NbSeSH (space group P3m1), 3 + 3 superlattice | rVV10 | hole mass (harmonic mean over directions): 1.411 m_e | shear modulus (Hill average): 32.57 GPa | Young's modulus (Hill average): 81.73 GPa | Poisson's ratio (Hill average): 0.255
NiPtO4 (space group P-3m1), 2 + 2 superlattice | rVV10 (remark: doubtful: the gap is so narrow that the bands may be inverted) | hole mass (harmonic mean over directions): 2.210 m_e
CdHgS2 (space group R3m, no. 160) | DFT (LDA) (remark: doubtful: the gap is so narrow that the bands may be inverted) | hole mass (harmonic mean over directions): 0.088 m_e
Rb2CuAuC4 (space group P4/mmm, no. 123), 1/1 superlattice | TASK (remark: doubtful) | hole mass (harmonic mean over directions): 0.844 m_e
AgScS2 (space group I-42d, no. 122) | rSCAN (remark: doubtful) | hole mass (harmonic mean over directions): 1.423 m_e
rhombohedral perovskite potassium metaniobate | DFT-HSE06 (remark: doubtful) | hole mass (harmonic mean over directions): 1.637 m_e
copper aluminium ditelluride (space group I-42d, no. 122) | DFT-r2SCAN | hole mass (harmonic mean over directions): 0.325 m_e
plumbous oxide (space group Pmn2_1, no. 31) | r2SCAN+rVV10 | hole mass (harmonic mean over directions): 1.893 m_e
AgCuGa2Se2Te2 (space group C2) | DFT-r2SCAN | hole mass (harmonic mean over directions): 0.184 m_e
post-perovskite sodium trifluorozincate (space group Cmcm, no. 63) | DFT-r2SCAN (remark: doubtful) | hole mass (harmonic mean over directions): 3.064 m_e
Rb2Al2AsP (space group P2/c, no. 13), 2/2 superlattice | DFT-r2SCAN | hole mass (harmonic mean over directions): 0.461 m_e
MgYCuAsP (space group P3m1, no. 156), 1/1 superlattice | mBJ | hole mass (harmonic mean over directions): 0.474 m_e
Cs2TeSeS4 (space group P1, no. 1) | DFT-PBEsol (remark: doubtful) | hole mass (harmonic mean over directions): 1.146 m_e
InGaP2 (space group P-42_1m, no. 113), 2/2 superlattice | SCAN+rVV10 | hole mass (harmonic mean over directions): 0.267 m_e
ScGaN2 (space group Pmc21) | DFT-PBEsol (remark: doubtful) | hole mass (harmonic mean over directions): 3.929 m_e
BeMgCdSSe2 (space group Pmm2), 1 + 1 superlattice | DFT-r2SCAN | hole mass (harmonic mean over directions): 0.528 m_e
LaAlTeSe (space group Pm, no. 6), 1/1 superlattice | DFT-r2SCAN | hole mass (harmonic mean over directions): 0.276 m_e | shear modulus (Hill average): 30.50 GPa | Young's modulus (Hill average): 76.65 GPa | Poisson's ratio (Hill average): 0.257 | longitudinal speed of sound in a polycrystal: 4.097 km/s | transverse speed of sound in a polycrystal: 2.344 km/s
MoWN4 (space group P-6m2), 1 + 1 superlattice | SCAN | hole mass (harmonic mean over directions): 0.412 m_e
Zn2SnGeAs4 (space group I-4, no. 82), 1/1 superlattice | SCAN (remark: doubtful: the gap is so narrow that the bands may be inverted) | hole mass (harmonic mean over directions): 0.051 m_e
BaSrAt4 (space group P-3m1, no. 164), 1/1 superlattice | r2SCAN+rVV10 | hole mass (harmonic mean over directions): 0.691 m_e
Nb2CoIrSi2 (space group P-4m2, no. 115), 1/1 superlattice | MS2 | hole mass (harmonic mean over directions): 0.320 m_e
LaGaSe2 (space group Pmn21) | TPSS | hole mass (harmonic mean over directions): 0.349 m_e | median energy of the optical transitions: 3.735 eV
KCuC2 (space group P4/mmm, no. 123) | DFT-r2SCAN | hole mass (harmonic mean over directions): 1.026 m_e
Ag2AlGaS4 (space group P3m1), 3 + 3 superlattice | DFT-PBEsol | hole mass (harmonic mean over directions): 0.695 m_e